First-principles data

rev-vdW-DF2 predicts that the band of the bend of SiH bonded to two Cl and Si (the lower in wavenumber of 2 such; one mode per cell) at the reacting site after the step SiHCl3(g) → SiHCl2* + Cl* (at two bonded surface atoms (bare Si and bare Si)) on otherwise H-terminated Si(110) (1.3 nm² cell) (remark: the product may have lower forms) has a harmonic vibrational wavenumber ν̃ of 722 cm^-1.

GGA-PBEsol gives the band of the symmetric C-H stretch of CH3 bonded to N (2 modes per cell) at the reacting site after the step O-H* + SiMe2(NMe2)2 → O-SiMe2(NMe2)* + HNMe2 on low-cristobalite SiO2(101) (single-silanol coverage: 4.9 nm⁻²) (1.6 nm² cell) (remark: such values missed their lab check in r2SCAN+rVV10; the product may have lower forms) an intensity-weighted band centre (harmonic) of 2912 cm^-1.